{"formula": "alpha-quartz O2Si", "case": "substitutional aluminum impurity at the silicon site paired with a substitutional tin impurity at the silicon site, charge +1, spin 1, about C1 symmetry, nucleus: O with 1 Si at 1.60 Å and 1 Al at 1.67 Å, 2.74 Å from the atom with the most spin", "xc": "HSE06 hybrid DFT", "remark": "HSE06, which gave the structure, may spread the hole too far", "site-projected net spin of p character (PAW sphere) [electrons]": 0.085}
{"formula": "monoclinic HfO2", "sg": "P2_1/c", "case": "substitutional lanthanum impurity at the hafnium site paired with lithium at an interstitial site, most stable configuration of each charge state", "xc": "r2SCAN meta-GGA", "remark": "the supercell may bias an open shell's anisotropy; not checked against measurements", "algebraically smallest eigenvalue of Pij, the elastic dipole tensor, in the +2 charge state with EF at the valence-band edge (positive if the crystal expands) [eV]": 12.4, "middle eigenvalue of the elastic dipole tensor, charge state +2, EF at the valence band maximum (positive for lattice expansion) [eV]": 19.0, "most positive principal value of the elastic dipole tensor for charge state +2, Fermi level pinned at the VBM (positive for an expansive defect) [eV]": 30.6}